First-principles data

alpha-oxygen, 3 GPa; rev-vdW-DF2; volume 13.6 Å³/atom
Li2GeSe2Te in Imm2, -1.5% biaxial strain in the (001) plane; SevenNet-0 (machine-learned potential); volume 26.0 Å³/atom
Sn3SiCGe3 in Amm2; r2SCAN; volume 23.8 Å³/atom
MgLaScCd in F-43m, +1% [100] uniaxial strain; SevenNet-0 (machine-learned potential); volume 26.7 Å³/atom
HgCd2S2Se in R3m; PET-OMAD-S (machine-learned potential); volume 26.0 Å³/atom
Sc4SnO2Se in P-6m2; optPBE-vdW; volume 16.4 Å³/atom
Na3Sr3P2Sb in P-62m; PET-OMat-S (machine-learned potential); volume 27.7 Å³/atom
GaAlSb2 in R3m; PET-OMAD-S (machine-learned potential); volume 28.8 Å³/atom
NaCl-type hafnium carbide, +2% isotropic strain within the (111) plane; HSE06; volume 12.9 Å³/atom
ZrTi2SnS8 in P2/m; r2SCAN+D3(BJ); volume 21.1 Å³/atom
YInSc2Ga2N6 in Cm; HSE06; volume 12.4 Å³/atom
AgBTe2 in Cc, 4 GPa; WC; volume 21.9 Å³/atom